Formula  Symmetry  measured  Theory  Remark  Result
orthorhombic CaPbFeAlO5  P2_12_12_1  -  r2SCAN+U  -  largest atomic moment 3.91 μB; magnetisation 0.00 T; lead of parallel spins over the best other order -191 meV per magnetic atom
TiTa5Re10N24  C2  -  r2SCAN  the magnetic order is undecided  largest atomic moment 0.22 μB; magnetisation 0.04 T; size of the spin polarisation at Fermi level 34 %
LiAl7Ta16O48  Fmmm  -  r2SCAN  the magnetic order is undecided  largest atomic moment 0.18 μB; magnetisation 0.00 T; lead of parallel spins over the best other order -1 meV per magnetic atom
orthorhombic HfMnAs  Pnma  -  r2SCAN  -  largest atomic moment 2.92 μB; magnetisation 0.00 T; size of the spin polarisation at Fermi level 0.00 %; lead of parallel spins over the best other order -15 meV per magnetic atom
cubic PaCo2Al  Fm-3m  -  r2SCAN  -  largest atomic moment 1.32 μB; magnetisation 0.37 T; size of the spin polarisation at Fermi level 67 %; lead of parallel spins over the best other order 131 meV per magnetic atom
NaFe2(AsO4)(SO4)2  P-1  -  r2SCAN+rVV10  -  largest atomic moment 3.87 μB; magnetisation 0.00 T; lead of parallel spins over the best other order -32 meV per magnetic atom
monoclinic CsCo24Ge26  C2  -  r2SCAN  the magnetic order is undecided  largest atomic moment 0.94 μB; magnetisation 0.10 T; size of the spin polarisation at Fermi level 16 %
trigonal LiB6N4  P-3m1  -  r2SCAN  the magnetic order is undecided  largest atomic moment 0.06 μB; magnetisation 0.04 T; size of the spin polarisation at Fermi level 6 %
triclinic Ti15Sn4WO40  P1  -  r2SCANh  -  largest atomic moment 0.57 μB; magnetisation 0.04 T
Sc6Ti3C7  P-31m  -  r2SCAN  the magnetic order is undecided  largest atomic moment 0.08 μB; magnetisation 0.11 T; size of the spin polarisation at Fermi level 15 %
HfFeOs2Al2  P-3m1  -  r2SCAN  -  largest atomic moment 2.22 μB; magnetisation 0.00 T; size of the spin polarisation at Fermi level 0.00 %; lead of parallel spins over the best other order -18.5 meV per magnetic atom
rhombohedral CoNi2Cu4  R-3m  -  r2SCAN  the magnetic order is undecided  largest atomic moment 2.02 μB; magnetisation 0.50 T; size of the spin polarisation at Fermi level 54 %; lead of parallel spins over the best other order 1 meV per magnetic atom
orthorhombic CrPt4Ga2  Pnma  -  r2SCAN  -  largest atomic moment 3.16 μB; magnetisation 0.00 T; size of the spin polarisation at Fermi level 0.00 %; lead of parallel spins over the best other order -212 meV per magnetic atom
L21 Co2VGa  -  saturation moment per atom = 0.48 μB (L2_1 Heusler)  r2SCAN  -  largest atomic moment 1.12 μB; magnetisation 0.50 T; size of the spin polarisation at Fermi level 100 %; lead of parallel spins over the best other order 102 meV per magnetic atom
monoclinic Lu3HfV4O12  P2_1/m  -  r2SCAN  the magnetic order is undecided  largest atomic moment 1.72 μB; magnetisation 0.00 T; size of the spin polarisation at Fermi level 0.00 %; lead of parallel spins over the best other order -12 meV per magnetic atom
tetragonal Mo4CrGe3  I4/mcm  -  r2SCAN  -  largest atomic moment 2.55 μB; magnetisation 0.00 T; size of the spin polarisation at Fermi level 0.00 %; lead of parallel spins over the best other order -377 meV per magnetic atom